Computed values

According to r2SCAN shifted to the HSE06 gap, K2Na3OsO6 [C2/m, no. 12] has a refractive index at long wavelengths of 2.16, an electronic permittivity of 4.65, a refractive index at 589 nm of 1.98, a birefringence at long wavelengths of 0.195, a birefringence at 589 nm of 0.604 and an onset of direct absorption at 1 per μm of 1.51 eV.
At the r2SCAN shifted to the HSE06 gap level, Ag2TiF6 (silver hexafluorotitanate) [P42/mnm, no. 136] shows a refractive index at long wavelengths of 1.65, an electronic permittivity of 2.72, a refractive index at 589 nm of 1.68, a birefringence at long wavelengths of 0.008, a birefringence at 589 nm of 0.007 and a Abbe number of 27.
According to r2SCAN shifted to the HSE06 gap, Ag3P2O7 [Imma] has a refractive index at long wavelengths of 2.43, an electronic permittivity of 5.88, a refractive index at 589 nm of 1.22, a birefringence at long wavelengths of 0.153, a birefringence at 589 nm of 0.900 and an onset of direct absorption at 1 per μm of 1.27 eV.
According to r2SCAN shifted to the HSE06 gap, Na2AgRuF8 [Cmmm] has a refractive index at long wavelengths of 2.22, an electronic permittivity of 4.91, a refractive index at 589 nm of 1.54, a birefringence at long wavelengths of 1.505, a birefringence at 589 nm of 2.956 and an onset of direct absorption at 1 per μm of 1.39 eV.
According to r2SCAN shifted to the HSE06 gap, MgZnS2 [P-4m2, no. 115] has a refractive index at long wavelengths of 2.12, an electronic permittivity of 4.50, a refractive index at 589 nm of 2.19, a birefringence at long wavelengths of 0.013, a birefringence at 589 nm of 0.015 and a Abbe number of 22.
At the r2SCAN shifted to the HSE06 gap level, Rb5InPb8 [R-3m, no. 166] shows a refractive index at long wavelengths of 5.37, an electronic permittivity of 28.8, a refractive index at 589 nm of 2.74, a birefringence at long wavelengths of 1.438, a birefringence at 589 nm of 1.748 and an onset of direct absorption at 1 per μm of 0.44 eV.
According to r2SCAN+U shifted to the HSE06 gap, RbFe3(SeO4)2(OH)6 [R-3m, no. 166] has a refractive index at long wavelengths of 1.80, an electronic permittivity of 3.26, a refractive index at 589 nm of 1.85, a birefringence at long wavelengths of 0.043, a birefringence at 589 nm of 0.058 and a Abbe number of 23.
At the r2SCAN shifted to the HSE06 gap level, LiSrB3S6 [Cc, no. 9] shows a refractive index at long wavelengths of 2.08, an electronic permittivity of 4.31, a refractive index at 589 nm of 2.16, a birefringence at long wavelengths of 0.363, a birefringence at 589 nm of 0.421 and a Abbe number of 18.